Simulation summary

- Li₃Co₂H₉ (P6₃/mmc): HSE06 computed smallest direct gap 3.51 eV, bandgap calculated with spin–orbit coupling (SOC) 3.38 eV
- MgSn₃Br₂Cl₆ (C2/m): r2SCAN+rVV10 mean energy of the filled chlorine 3p states measured from the valence band edge -2.99 eV
- CsCdAuTe₂ (Cmme): r2SCAN+rVV10 distance between the nearest gold and tellurium atoms 2.58 Å, distance between the nearest cadmium and tellurium atoms 2.87 Å, distance between the nearest cesium and tellurium atoms 3.97 Å
- Ba₂PdPtAu₆ (C2/m): r2SCAN formation energy -0.6 eV atom⁻¹
- TlMoH₂Br₈ (P1̄): r2SCAN+U+rVV10 magnetic moment per atom 0.1 μB/atom
- LiVMoO6 (Cm): r2SCAN average Bader charge of Li 0.93 e, average Bader charge of V 2.29 e, average Bader charge of Mo 2.82 e, average Bader charge of O -1.01 e
- Li₂EuGeSe₃S (Cm): HSE06 computed band gap 1.9 eV
- orthorhombic Sm₂TiO₅: r2SCAN energy offset between the first and second valence bands 0.00 eV
- Y₅Ni₁₉ (R3̄m): r2SCAN Y 4d electron count per atom (filled states) 2.3, occupied Y 4d band centre relative to EF -2.74 eV, Ni 3d electron count per atom (filled states) 8.8, occupied Ni 3d band centre relative to EF -1.98 eV
- NaAcPo2 (R-3m): r2SCAN+rVV10 in-plane (ab) electron effective mass 0.41 m_e, electron effective mass along c 0.50 m_e
- Pr₂(C₂O₄)(HPO₃)₂·4H₂O (P1̄): r2SCAN bulk elastic modulus 38 GPa
- lithium closo-decaborate (Li₂B₁₀H₁₀) (P6₄22): r2SCAN shifted to the HSE06 gap direct absorption onset at α = 1 μm⁻¹ 6.10 eV, computed absorption onset energy minus bandgap 0.09 eV, direct absorption onset at α = 10 μm⁻¹ 6.19 eV, direct optical absorption coefficient α at λ = 589 nm 0.00 per μm, theoretical maximum power conversion efficiency of a 0.5 μm thick solar cell from direct absorption 0.0 %
- Sr2NiRh4Sb3 (P-4m2): r2SCAN distance between the nearest nickel and rhodium atoms 2.56 Å, distance between the nearest rhodium and antimony atoms 2.56 Å, distance between the nearest strontium and rhodium atoms 3.36 Å
- CuAtO₃(OH) (Pnma): r2SCAN+U magnetic moment per atom 0.0 μB/atom
- YbAl2S4 (Cccm): HSE06 computed smallest direct gap 3.27 eV, bandgap calculated with spin–orbit coupling (SOC) 2.65 eV, computed Eg^dir (with SOC) 2.67 eV
- Ba₂Ga (Pnma): r2SCAN Ba 5d PDOS at EF (states/eV/Ba atom) 0.68, Ga 4s PDOS at EF (states/eV/Ga atom) 0.019, Ga 4p PDOS at EF (states/eV/Ga atom) 1.61